Computed values

ZnTe in F4̄3m, no. 216, Crᵢ defect by r2SCAN+rVV10 => nearest-neighbor Cr-Zn distance (charge state +2) 2.79 angstrom